DFT results

Task: estimate the r2SCAN result for C replacing Si at the (211) twin in C11b-structured WSi₂ (substitutional at the most open Si site, one solute per 0.85 nm²) (remark: not checked against measurements; the solute relaxes over 1 Å off that site).
Answer: energy of the segregated solute minus that of the solute on a substitutional site in bulk WSi₂ -1.82 eV